Calculated properties

At the transition-state theory with Eckart tunneling on PBE0-D3(BJ)//ωB97X-D3(BJ) level, the gas-phase oxidative addition Pt(CH2CHCH2)2 + GeH4 → PtH(CH2CHCH2)2(GeH3) (remark: the same calculation in ωB97M-V missed its lab check on rates; may be far slower at low pressure) shows a log10 of the rate constant in cm³ molecule⁻¹ s⁻¹ (100 °C, high-pressure limit) of -17.5, a log10 of the rate constant in cm³ molecule⁻¹ s⁻¹ (200 °C, high-pressure limit) of -16.5, a log10 of the rate constant in cm³ molecule⁻¹ s⁻¹ (300 °C, high-pressure limit) of -15.9 and a log10 of the rate constant in cm³ molecule⁻¹ s⁻¹ (400 °C, high-pressure limit) of -15.4.
According to HSE06 on r2SCAN+rVV10 geometries, Si,C-codoped wurtzite AlN with 4.17% of the cation sites occupied by Si and 4.17% of the anion sites by C (cell and ions relaxed to zero stress, single Al46Si2C2N46 SQS cell) (remark: this method missed its lab check) has a theoretical band gap (counting any defect levels) of 5.08 eV.
At the DFT (r2SCAN) level, an O atom (bonded to 3 Ga; 3.19 Å from the defect) at interstitial H (charge +1; as a hydroxyl; nearest metals Ga at 2.4 Å, Ga at 2.4 Å, Ga at 2.5 Å, Ga at 2.5 Å and Ga at 2.6 Å) in amorphous Ga2O3 (remark: such values missed their lab check; a learned potential made the glass) shows a quadrupole coupling C_Q of ¹⁷O of 5.02 MHz and a field-gradient asymmetry η of 0.79.
At the DFT (LDA) level, a PtSSe (Se-Pt-S from the bottom) on PtS2 bilayer in AbC AbC stacking (sites labeled bottom to top, uppercase for anions and lowercase for cations, strained to the same lattice parameter) (remark: not checked against measurements) shows a valence band maximum relative to the vacuum above of -5.881 eV and a conduction band minimum relative to the vacuum above of -5.332 eV.
At the DFT (r2SCAN) level, substitutional Zn on the Sc site at the Σ5 (310)[001] symmetric tilt grain boundary in L1₂-ordered Al3Sc (Sc substitutional site, 3.7 Å off the boundary plane, 1 solute/1.06 nm²) (remark: not checked against measurements) shows a segregation energy from a substitutional site in bulk Al3Sc (negative if bound) of -0.36 eV.
According to PBEsol on HSE06 geometries, a substitutional As impurity at the Ge site paired with a substitutional As impurity at the Ge site (As_Ge–As_Ge) in rutile GeO2 (charge +1, spin 1/2, about C2v symmetry, nucleus: As with 6 O at 1.81 to 1.87 Å, part of the defect, 2.95 Å from the atom with the most spin) (remark: this charge is never the stable one; the isotropic part lacks core polarization; in a test radical the isotropic part was over 25% off the all-electron value) has an isotropic ⁷⁵As hyperfine coupling a of 551 MHz and an axial ⁷⁵As hyperfine coupling b (A∥ = a + 2b) of 0.49 MHz.
At the hybrid DFT (HSE06) level, Al on Si's site next to Y on Zr's site in ZrSiO4 (I41/amd) (charge -1, spin 1/2, about Cs symmetry, nucleus: Si with 4 O at 1.62 to 1.63 Å, 3.41 Å from the atom with the most spin) shows a net spin on the atom (in its Voronoi cell) of 0.000 electrons.
At the HISS level, a vacancy of As next to interstitial H in zinc-blende GaAs (F-43m) (net spin 1 μB at charge +1 and 0 μB at charge 0) (remark: one charge is never the lowest (negative U); this method missed its lab check) shows a transition level above valence band (+1/0) of 0.62 eV and a transition level below conduction band (+1/0) of 1.10 eV.
According to r2SCAN+rVV10 on rescaled rev-vdW-DF2 geometries, substitutional Pd on the Si site 3.1 Å below the Ni-terminated δ-Ni2Si(100) surface (axes chosen so that b < a < c) (remark: the same calculation in rev-vdW-DF2 missed its lab check on pure metals; a whole plane shifted sideways, so it may depend on the slab's size) has a segregation energy (from the like site 3.5 Å deep, negative if this site is favored) of 0.04 eV.
According to HSE06 on r2SCAN geometries, a Ga atom (bonded to 5 O; 3.56 Å from the defect) at an O vacancy holding two H (charge 0; as two H on metals; the missing O was bonded to 3 Ga; nearest metals Ga at 1.9 Å, Ga at 1.9 Å, Ga at 2.1 Å, Ga at 3.1 Å and Ga at 3.6 Å) in amorphous oxide of In and Ga in the atomic ratio 1:5 (remark: such values missed their lab check; a learned potential made the glass) has a quadrupole coupling C_Q of ⁷¹Ga of 23.5 MHz.
According to RPBE//rev-vdW-DF2, the reaction (CH3)3CNH2* + O* → CH3C(CH2)(CH3)NH2* + OH* on Ru(0001) precovered with 9.8 O per nm² (1.02 nm² cell) has an activation barrier from the separately adsorbed reactants of 2.13 eV and an energy of the transition state less that on the clean surface, both relative to the gas of 1.26 eV.
At the HSE06 ΔSCF on r2SCAN+rVV10 geometries level, a Cl atom (bonded to B; accepting an H bond from N; one of 2 alike) of intact adsorbed BCl3 on AlN(10-10) with coadsorbed NH2 and H, one on each first-layer Al and N atom, respectively (θ = 1.08 nm⁻²) (remark: its lab check passed, but had no case like this) shows a core-level Cl 2p3/2 binding energy (from the vacuum level of the adsorbate-free surface, calibrated to one measured line) of 203.37 eV.
According to rev-vdW-DF2, an ordered monolayer of the carboxylic acid C12H25NO2 (R-COOH → RCOO* + H*, R = 11-aminoundecyl, H* on a surface anion) on clean α-Al2O3(0001) surface (1-molecule cell, 5.11 molecules/nm²) (remark: this kind of calculation missed its lab check; such tilts were far too large) has a tilt of the tails from the surface normal of 31 degrees.
At the LAK + defect scattering theory level, interstitial Nb paired with a Co monovacancy (Nb_i–V_Co) in CoSi2 (Fm-3m, no. 225) (in a hole beside the vacant site) (remark: not checked against measurements) shows a residual resistivity in the dilute limit of 20.7 μΩ cm per at.%.
At the r2SCAN+rVV10 level, the band of the antisymmetric Hf-O stretch of O bonded to two Hf and Mo (mixed with the Hf-O stretch of O bonded to two Hf and Mo; antisymmetric Mo-O stretch of O bonded to two Hf and Mo; the lower in wavenumber of 2 such; one mode per cell) at the reacting site after the step O-H* + O-MoO2Cl* → (O)2MoO2* + HCl (earlier: MoO2Cl2 binds at O-H and loses Cl as HCl) on hydroxylated m-HfO2(001) with 7.6 bridging OH/nm² (cell area 1.1 nm²) (remark: such values missed their lab check in r2SCAN+rVV10; the product may have lower forms; less sure, as it couples to atoms that were held) shows a harmonic wavenumber of 562 cm-1.
According to LAK on r2SCAN geometries, an In atom (bonded to 5 O; 3.75 Å from the defect) at interstitial H (charge +1; as a hydroxyl; nearest metals Ga at 2.4 Å, Zn at 2.4 Å, Zn at 2.7 Å, In at 3.0 Å and In at 3.2 Å) in a-In–Ga–Zn–O with cation ratio In:Ga:Zn = 3:1:1 (remark: such values missed their lab check, which had only other elements; a learned potential made the glass) has a quadrupole coupling C_Q of ¹¹⁵In of -135 MHz.
At the r2SCAN with HSE06 band edges level, a substitutional Cu impurity at the Y site (Cu_Y) in yttrium aluminum garnet (Y3Al5O12) (optimal growth conditions for doping, Cu at -0.47 eV and Y at -8.43 eV on a chemical-potential scale where the pure elements are 0) (remark: not checked against measurements) shows a formation energy with Fermi level at valence band top (charge 0) of 2.81 eV, a formation energy with Fermi level at valence band top (charge -1) of 4.47 eV, a formation energy with Fermi level at valence band top (charge -2) of 8.55 eV and a formation energy with Fermi level in mid gap of 1.35 eV.
At the HSE06 (partly with r2SCAN force constants) + T-matrix and Boltzmann transport level, Cr on Ge's site in diamond-cubic Ge (Fd-3m) (neutral, 2 unpaired electrons, 1e20 defects/cm³) (remark: the same calculation in r2SCAN missed its lab check; leaves out scattering by the defect's spin or reorientation; from a small supercell, whose images affect the defect strongly) shows a mean phonon-defect scattering rate from the force-constant change alone (0.5 THz) of 0.084 ns⁻¹, a mean phonon-defect scattering rate from the force-constant change alone (1 THz) of 1.7 ns⁻¹, a mean phonon-defect scattering rate from the force-constant change alone (1.5 THz) of 22 ns⁻¹, a mean phonon-defect scattering rate from the force-constant change alone (2 THz) of 120 ns⁻¹, a mean phonon-defect scattering rate from the force-constant change alone (3 THz) of 66 ns⁻¹ and a mean phonon-defect scattering rate from the force-constant change alone (4 THz) of 18 ns⁻¹.
According to DFT (r2SCAN), a substitutional Ca impurity at the Y site (Ca_Y) in trigonal YOF has a unpaired electrons (charge +2) of 1, a unpaired electrons (charge 0) of 1, a unpaired electrons (charge -1) of 0.0 and a local moment on the Ca atom (charge +2, in its PAW sphere) of 0.00 μB.
At the DFT (r2SCAN) level, an O atom (bonded to 2 Ga and 1 Zn; 3.47 Å from the defect) at an O vacancy (charge +2; the missing O was bonded to 2 Ga and 1 Zn; nearest metals Ga at 2.0 Å, Ga at 2.3 Å, Zn at 2.5 Å, Ga at 3.1 Å and Ga at 3.4 Å) in amorphous oxide of Ga and Zn in the atomic ratio 2:1 (remark: such values missed their lab check; a learned potential made the glass; includes a lasting rearrangement of the glass) shows a quadrupole coupling C_Q of ¹⁷O of -4.38 MHz and a field-gradient asymmetry η of 0.83.
According to r2SCAN+rVV10, α-quartz SiO2(0001) with 9.7 F per nm², after adsorbing 5.6 HF per nm² (1.44 nm² cell) (remark: a rebuilt layer, which a real surface needn't reach) has a highest occupied level of the slab's upper half (relative to vacuum) of -9.29 eV and a lowest unoccupied level of the slab's upper half (relative to vacuum) of -2.35 eV.
According to hybrid DFT (HSE06), a substitutional Pd impurity at the Nb site (Pd_Nb) in ferroelectric LiNbO3 (remark: a further charge may be stable) has a highest stable charge of 4 e and a lowest stable charge of -4 e.
At the rev-vdW-DF2 level, COH adsorbed on Al-terminated D023-ZrAl3(110) shows a net Bader charge on the adsorbate of -2.17 e, a work function change on adsorption (one adsorbate per 1.47 nm²) of -0.10 eV and a highest harmonic wavenumber of the adsorbate of 3385 cm-1.
According to ωB97M-V//ωB97X-D3(BJ), the gas-phase dissociative electron attachment e⁻ + ScEt2(NH2) → ScEt2⁻ + NH2 (remark: not checked against measurements) has a thermochemical threshold energy at 0 K of 3.71 eV.
At the DFT (r2SCAN) level, an In atom (bonded to 5 O; to 6 O without the defect; 2.58 Å from the defect) at an O vacancy with one H 2.1 Å away (charge -1; as H on metal; the missing O was bonded to 2 In and 2 Zn; the metals nearest to the vacant site are Zn at 1.7 Å, In at 2.0 Å, Zn at 2.3 Å, In at 2.6 Å and Zn at 2.6 Å) in amorphous oxide of In and Zn in the atomic ratio 1:3 (remark: not checked against measurements; a learned potential made the glass; it may ionize in a larger cell; metals trap two of the electrons, and in HSE06 such forms are almost never as stable as charge +1; without the cell's charged background, about 0.2 eV higher per unit of positive charge; with the core hole its sign may differ) shows an initial-state In 1s binding-energy shift (relative to its element's mean in the defect-free film) of -0.20 eV and an initial-state In 1s binding-energy shift (relative to the same atom without the defect) of 0.19 eV.
According to G0W0 from r2SCAN + r2SCAN relaxation energies, a substitutional Si impurity at the P site (Si_P) in ordered In0.5Al0.5P (P-4m2, no. 115) (remark: not converged with the cell's size; not checked against measurements) has a transition level above valence band (0/-1) of 0.75 eV.
At the RPBE//rev-vdW-DF2 level, HCOOH(ads) → HCOO(ads) + H(ads) on Mo(110) at an I precoverage of 5.3 nm⁻² (surface cell area 1.12 nm²) (remark: the layer rearranges into a higher form than its reference, and a lower one may exist; the reactant is unbound in this method, so this means little; the top lies below the separated reactants or products) shows an activation barrier from the adsorbed reactant of -0.02 eV.
At the r2SCAN ΔSCF on r2SCAN+rVV10 geometries level, an N atom (bonded to 2 C and Si, and to Ta of the surface; one of 2 alike) of intact adsorbed SiH2(NEt2)2 on structurally distorted (100)-oriented cubic TaN with a bare surface (θ = 0.65 nm⁻²) (remark: its lab check passed, but had no case like this; the thin slab distorts; the surface is metastable, as it has a lower form; the slab is probably too thin, so it may be 0.4 eV off) shows an initial-state part of the N 1s shift (relative to the substrate's own line) of 0.30 eV.
At the DFT (r2SCAN) level, a single interstitial Ti atom in a-HfSiO4 (total charge +3, sample mean over the set of cells) (remark: not checked against measurements; a learned potential made the glass) shows a barrier to migrate 10 Å from its lowest site of 2.36 eV.
At the r2SCAN-D4/SMD//B3LYP-D4 level, the aqueous Si(CH3)3-NHSiH3 + H2F3⁻ reaction (Si–N cleavage, SiCN cluster model) (direct mechanism with no adduct intermediate, 3 additional explicit waters, etchant concentration 1 mol/L) (remark: this method missed its lab check; ωB97M-V's Si-N barriers are far below those from measured etch rates) shows a Gibbs energy barrier at 25 °C (largest rise from the reactants or any minimum reached first) of 54.2 kJ/mol and a log10 of the Eyring rate per bond in s⁻¹ (25 °C, 1 mol/L of etchant) of 3.3.
According to PBEsol ΔSCF on r2SCAN+rVV10 geometries, a surface Zr atom (bonded to 6 O, and to N of the adsorbate; 1.4 Å below the adsorbate-free surface's top heavy atom; one of 2 alike) beside intact adsorbed Hf(NEtMe)4 on hydroxylated monoclinic ZrO2(-111) surface (4.5 bridging OH/nm²) (θ = 0.75 nm⁻²) (remark: its lab check passed, but had no case like this; at best metastable, as a reacted form is lower; a bond of the surface opens; less sure for a transition metal in a compound) has a core-level Zr 3d5/2 binding-energy shift (relative to the substrate's own line) of -0.02 eV.
According to TASK, a Si vacancy near the interface of SiO2 on 4H-SiC(1-100) (2.8 Å into the 4H-SiC from interface 1, at a site bonded to 4 C) (remark: one site in one model; the same calculation in HSE06 missed its lab check) has a transition level above valence band of 4H-SiC (-1/-2) of 1.87 eV and a transition level above valence band of 4H-SiC (-2/-3) of 2.54 eV.